{"compound": "Hf3Zn3Al", "space_group": "Imm2", "method": "r²SCAN", "density of electronic states at ε_F [per eV per atom]": 0.57}
{"compound": "BaZn3V2O8(OH)2", "space_group": "#166", "method": "r²SCAN with spin–orbit coupling", "valence-band spin-splitting energy [meV]": 0.00, "valence-band spin-splitting strength α_v [eV Å]": 0.00, "spin-orbit-induced spin splitting in the conduction band [meV]": 0.00, "CB spin-splitting coefficient α [eV Å]": 0.00}
{"compound": "sodium zinc phosphate", "space_group": "#82", "method": "r²SCAN", "average atomic basin volume of sodium from Bader analysis [Å^3]": 9.0, "average atomic basin volume of zinc from Bader analysis [Å^3]": 11.2, "average atomic basin volume of phosphorus from Bader analysis [Å^3]": 2.8, "average atomic basin volume of oxygen from Bader analysis [Å^3]": 17.6}
{"compound": "Th2PON", "space_group": "#156", "method": "r²SCAN", "energy separation between the two highest valence bands [eV]": 0.00}
{"compound": "NiRuSb6", "space_group": "#12", "method": "r²SCAN", "density of electronic states at ε_F [per eV per atom]": 0.014}
{"compound": "LaBiV2O8", "space_group": "#119", "method": "r²SCAN", "hydrostatic pressure coefficient of the energy gap [meV/GPa]": -22.4, "calculated volumetric deformation potential of the energy gap [eV]": 2.57, "calculated volume deformation potential of the minimum direct band gap [eV]": -1.06, "inverse volume compressibility [GPa]": 115}
{"compound": "Ga2O(PO4)", "space_group": "#2", "method": "HSE06", "calculated E_gap [eV]": 5.21}
{"compound": "Sr12Zn6Al", "space_group": "#204", "method": "r²SCAN", "first-neighbor distance r(Zn–Zn) [Å]": 2.53, "d_NN(Sr–Zn) [Å]": 3.24, "d_NN(Sr–Al) [Å]": 3.88}
{"compound": "Rb2SrI3Br", "space_group": "#71", "method": "HSE06", "calculated E_gap [eV]": 4.58}
{"compound": "Ca4Hg3Cd", "space_group": "R-3m", "method": "r²SCAN", "real dielectric function ε_1(633 nm)": -8.7, "imaginary part of the relative permittivity at 633 nm": 7.2}
{"compound": "RbYP4O12", "space_group": "#14", "method": "r²SCAN", "average Rb Bader charge [e]": 0.91, "average Y Bader charge [e]": 2.41, "average P Bader charge [e]": 3.87, "average O Bader charge [e]": -1.57}
{"compound": "NaTl3V2Cl9", "space_group": "C2/m", "method": "r²SCAN+U+rVV10", "enthalpy of formation [eV per atom]": -1.46}
{"compound": "CoNi2Pt", "space_group": "#139", "method": "r²SCAN", "size of the Ni NMR quadrupolar coupling C_Q [MHz]": 9.50, "highest Ni NQR frequency [MHz]": 4.75}
{"compound": "Sc2CrMn3", "space_group": "#5", "method": "r²SCAN", "bulk modulus B_0 [GPa]": 63}
{"compound": "La4Al3O10", "space_group": "#139", "method": "r²SCAN", "occupation n_5d per La atom": 1.2, "E_F-referenced center of mass of the occupied La 5d partial DOS [eV]": -6.36, "occupation n_4f per La atom": 0.3, "E_F-referenced center of mass of the occupied La 4f partial DOS [eV]": -4.83, "occupation n_3p per Al atom": 0.6, "E_F-referenced center of mass of the occupied Al 3p partial DOS [eV]": -8.20}
{"compound": "Ta2CoIr5", "space_group": "#38", "method": "r²SCAN", "logarithmic volume derivative of the magnetic moment": 2.26, "inverse volume compressibility [GPa]": 319}
{"compound": "Cs2Bi2MnS5", "space_group": "#62", "method": "r²SCAN+rVV10", "c-axis electron effective mass [m₀]": 0.26, "conduction-band effective mass along b [m₀]": 0.73}
{"compound": "CaRh2P2", "space_group": "#164", "method": "r²SCAN", "ε_2^inter(0.5 eV)": 29, "ε_2^inter(0.75 eV)": 20, "ε_2^inter(1 eV)": 21, "ε_2^inter(1.25 eV)": 6.3, "ε_2^inter(1.5 eV)": 7.3, "ε_2^inter(2 eV)": 13}
{"compound": "Cs2Cu2TiS4", "space_group": "#132", "method": "r²SCAN+rVV10", "enthalpy of formation [eV per atom]": -1.27}
{"compound": "Ca2Ir2In3Ge", "space_group": "#8", "method": "r²SCAN", "reflectivity for light of wavelength 450 nm [%]": 46, "reflectivity for light of wavelength 550 nm [%]": 48, "reflectivity for light of wavelength 633 nm [%]": 54, "reflectivity for light of wavelength 650 nm [%]": 55}
{"compound": "CuMnV4O12", "space_group": "#5", "method": "r²SCAN+U", "spontaneous magnetization [T]": 0.19}
{"compound": "FeUSe3", "space_group": "#63", "method": "r²SCAN shifted to the HSE06 gap", "calculated absorption onset relative to the band gap [eV]": 0.08, "energy at which direct absorption first reaches 10 per micrometre [eV]": 1.51, "direct optical absorption coefficient α at λ = 589 nm [per μm]": 21, "ideal solar cell efficiency η (thickness L = 0.5 μm, direct absorption) [%]": 31.5}
{"compound": "K3Cu2PdF9", "space_group": "P4/mmm", "method": "r²SCAN", "convex hull distance ΔE_hull [meV/atom]": 26, "cohesive energy per atom [eV per atom]": 3.76, "density [g/cm³]": 4.16}
{"compound": "Zn2Sn2As3P", "space_group": "#5", "system": "tin-119 Mössbauer spectra", "method": "r²SCAN+rVV10", "isomer shift at Sn nuclei (CaSnO3 or SnO2 standard) [mm/s]": 1.75, "quadrupole splitting ΔE_Q of Sn [mm/s]": 0.07, "tin electric field gradient (V_zz) [×10²¹ V/m²]": -0.86, "Sn-site field-gradient asymmetry parameter": 0.10}
{"compound": "Ba6AsP2Cl3", "space_group": "C2/m", "method": "HSE06", "calculated smallest direct gap [eV]": 1.80, "calculated band gap with SOC [eV]": 1.75}
{"compound": "C8H8ClN3O5Ru", "space_group": "#2", "method": "r²SCAN+rVV10", "energy separation between the two highest valence bands [eV]": 0.16}
{"compound": "Pt2InGe", "space_group": "Pbcm", "method": "r²SCAN", "resistivity–mean free path product along the worst axis [×10⁻¹⁶ Ω m²]": 16.9}
{"compound": "double perovskite NaLaFeWO6", "method": "r²SCAN+U", "elastic constant C46 [GPa]": 0.4}
{"compound": "LiVOF4", "space_group": "#14", "method": "r²SCAN", "occupation n_3d per V atom": 2.7, "centre of gravity of the occupied V 3d states with respect to the top of the valence band [eV]": -2.84, "occupation n_2p per O atom": 4.4, "centre of gravity of the occupied O 2p states with respect to the top of the valence band [eV]": -1.21, "occupation n_2p per F atom": 5.6, "centre of gravity of the occupied F 2p states with respect to the top of the valence band [eV]": -1.94}
{"compound": "La8MgAl2", "space_group": "Immm", "method": "r²SCAN", "occupation n_5d per La atom": 2.4, "E_F-referenced center of mass of the occupied La 5d partial DOS [eV]": -1.13, "occupation n_4f per La atom": 0.1, "E_F-referenced center of mass of the occupied La 4f partial DOS [eV]": -0.78, "occupation n_3p per Al atom": 2.0, "E_F-referenced center of mass of the occupied Al 3p partial DOS [eV]": -1.41}
{"compound": "Ni2RhTe4", "space_group": "P-1", "method": "r²SCAN", "nickel electric field gradient (V_zz) [×10²¹ V/m²]": -5.83, "Ni-site field-gradient asymmetry parameter": 0.30, "size of the Ni NMR quadrupolar coupling C_Q [MHz]": 22.8, "highest Ni NQR frequency [MHz]": 11.6, "rhodium electric field gradient (V_zz) [×10²¹ V/m²]": -2.57, "Rh-site field-gradient asymmetry parameter": 0.26}
{"compound": "La2PtCuAs2O2", "space_group": "P-4m2", "method": "r²SCAN", "average atomic basin volume of lanthanum from Bader analysis [Å^3]": 19.6, "average atomic basin volume of platinum from Bader analysis [Å^3]": 22.0, "average atomic basin volume of copper from Bader analysis [Å^3]": 13.3, "average atomic basin volume of arsenic from Bader analysis [Å^3]": 22.7, "average atomic basin volume of oxygen from Bader analysis [Å^3]": 13.6}